Computed values

Within ωB97M-V//r²SCAN+rVV10, the reaction O-HfCl3* + MeNH2 → O-HfCl2(NHMe)* + HCl (co-reactant's ligand exchange; following O-H* + HfCl4 → O-HfCl3* + HCl; the grafted Hf is bonded to one O and one OH of the surface) on hydroxylated (101) surface of α-cristobalite SiO$_2$, 4.9 OH nm⁻², all single silanols (1.63 nm² supercell) (remark: not checked against measurements) is found to have a pre-reaction adsorption energy, negative when bound of -1.38 eV, a reaction energy after desorption of the gaseous product, relative to the separated reactants of 0.87 eV, a best-site reaction energy including product desorption, from separated reactants to separated products (best of the sites found) of 0.76 eV, an energy of the adsorbed products relative to the separated reactants, before desorption of 0.59 eV and an E$_{des}$ of the gaseous product of 0.29 eV.
The reaction Si2H6(g) → Si2H5* + H* (dissociative adsorption) at two bonded surface atoms (bare Ge and bare Ge) on hydrogen-passivated silicon (110) surface outside the reaction site (1.25 nm² supercell) was studied in HSE06-D3(BJ)//r²SCAN+rVV10 with a ωB97M-V cluster correction (remark: not checked against measurements), where its pre-reaction adsorption energy, negative when bound equals -0.50 eV and its E$_{rxn}$ (product vs. separated reactants) equals -1.92 eV.
The etch step (*N)2(*NH)Ge(NH2) + HF(g) → (*N)2(*NH)GeF + NH3(g) (HF replacing NH2; Ge in place of the reacting Si atom) on (0001)-oriented β-Si$_3$N$_4$ covered by NH$_2$ and NH species at respective areal densities of 6.0 and 6.0 per nm² (cell area 1.50 nm²) was studied in rev-vdW-DF2//r²SCAN+rVV10 (remark: not checked against measurements), where its initial-state adsorption energy E$_{ad}$ (negative for binding) equals -0.75 eV, its relative energy of the separated products (separated reactants = 0) equals -0.59 eV, its reaction energy before product desorption (relative to isolated reactants) equals -0.89 eV and its desorption energy of the gas-phase product equals 0.30 eV.
Within r²SCAN+rVV10, the reaction BH3(g) → BH2* + H* (dissociative adsorption; BH2 goes to the Sb atom and H to the Si atom) at the two atoms of one dimer (bare Si and bare Sb) on clean Si(001)-2×1 (2.36 nm² cell) (remark: not checked against measurements; the adsorbed state is at another site) is found to have a pre-reaction adsorption energy, negative when bound of -2.23 eV.
The reaction O-H* + TaCl5 → O-TaCl4* + HCl (first ligand exchange) on hydroxylated ($\bar{1}$11) surface of monoclinic HfO$_2$, bearing 2.3 terminal and 2.3 bridging OH groups per square nanometre (1.31 nm² supercell) was studied in RPBE//r²SCAN+rVV10 (remark: not checked against measurements; other bonds change too), where its pre-reaction adsorption energy, negative when bound equals -1.08 eV, its reaction energy after desorption of the gaseous product, relative to the separated reactants equals 0.16 eV, its energy of the adsorbed products relative to the separated reactants, before desorption equals 0.13 eV and its E$_{des}$ of the gaseous product equals 0.03 eV.
The reaction Zn(C2H5)2(g) → ZnC2H5* + C2H5* (dissociative adsorption; ZnC2H5 goes to the P atom and C2H5 to the In atom) at the two atoms of one dimer (bare In and bare P) on clean InP(001)-2×4 with mixed dimers (2.77 nm² cell) was studied in rev-vdW-DF2//r²SCAN+rVV10 (remark: not checked against measurements), where its pre-reaction adsorption energy, negative when bound equals -0.50 eV and its E$_{rxn}$ (product vs. separated reactants) equals -1.16 eV.
Within rev-vdW-DF2//r²SCAN+rVV10, the etch step (*Ge)2GeF2 + HCl(g) → (*Ge)GeClF2 + *GeH (HCl breaking the Ge-Ge back bond; once the site has reacted with 1 HF) on H/Ge(100)-(2×1) with H-Ge-Ge-H dimers (cell area 1.28 nm²) (remark: not checked against measurements) is found to have an initial-state adsorption energy E$_{ad}$ (negative for binding) of -0.30 eV and an energy of reaction (infinitely separated reactants to product) of -0.14 eV.
The etch step (*Ge)2(*GeF)SiF + HF(g) → (*Ge)(*GeF)SiF2 + *GeH (HF breaking the Si-Ge back bond; Ge in place of three of the site's Si neighbours) on F/Si(100)-(2×1) with F-Si-Si-F dimers (cell area 1.18 nm²) was studied in r²SCAN+rVV10 (remark: not checked against measurements), where its initial-state adsorption energy E$_{ad}$ (negative for binding) equals -0.42 eV and its energy of reaction (infinitely separated reactants to product) equals -0.72 eV.
Within HSE06-D3(BJ)//r²SCAN+rVV10, the reaction OH* + aniline → NHPh* + H2O (surface group's replacement) on hydroxylated α-Al2O3(0001), with 15.3 bridging OH per nm² (1.37 nm² cell) (remark: not checked against measurements) is found to have a pre-reaction adsorption energy, negative when bound of -0.79 eV and a best-site reaction energy including product desorption, from separated reactants to separated products (best of the sites found) of 0.54 eV.
Within r²SCAN+rVV10, the reaction Hf(NMe2)4 → Hf(NMe2)3* + NMe2* (dissociative adsorption) on bare MgO(100) (1.41 nm² cell) (remark: not checked against measurements) is found to have a pre-reaction adsorption energy, negative when bound of -1.88 eV.
Within rev-vdW-DF2//r²SCAN+rVV10, the reaction GaCl3(g) → GaCl2* + Cl* (dissociative adsorption; GaCl2 goes to the N atom and Cl to the Al atom) at two bonded surface atoms (bare Al and bare N) on clean (10$\bar{1}$0)-oriented AlN surface (1.23 nm² supercell) (remark: not checked against measurements) is found to have a pre-reaction adsorption energy, negative when bound of -3.64 eV and an E$_{rxn}$ (product vs. separated reactants) of -3.76 eV.
The ligand transfer F* + SiCl2(CH3)2 → Cl* + SiFCl(CH3)2, which hands Cl to a top Zn atom (originally bonded to 4 F and 1 O) on fluorinated w-ZnO(10$\bar{1}$0) (11.9 F/nm²) (1.34 nm² supercell) was studied in RPBE//r²SCAN+rVV10 (remark: not checked against measurements; the surface is metastable, as it has a lower form), where its binding energy of the reactant on the surface before reaction (negative if bound) equals 0.46 eV, its ΔE$_r$ from isolated reactants to desorbed products equals -0.83 eV, its ΔE from separated reactants to adsorbed products, prior to desorption equals -0.73 eV and its desorption energy (E$_{des}$) of the gas-phase product equals -0.10 eV.